Computed values

r²SCAN gives CsClO4 in P4/nmm a D_calc of 3.48 g/cm^3, an energy relative to competing phases of 41 meV atom⁻¹ and a cohesive energy of 2.95 eV per atom. Experiment gives CsClO4 (H0_2, Pnma) a density of 3.327 g/cm³.
r²SCAN gives AlMgGeN3 in I-42d a D_calc of 4.09 g/cm^3 and a cohesive energy of 4.91 eV per atom.
r2SCAN+D4 gives As2Te3 in R-3c a D_calc of 5.93 g/cm^3 and a density of states at the Fermi level of 0.066 per eV per atom. Experiment gives As2Te3 (monoclinic, C2/m) a density of 6.25 g/cm³.
r²SCAN predicts that CoTa3B4 in Pnma has a D_calc of 12.87 g/cm^3, an energy relative to competing phases of 42 meV atom⁻¹, a cohesive energy of 7.38 eV per atom and a density of states at the Fermi level of 0.30 per eV per atom.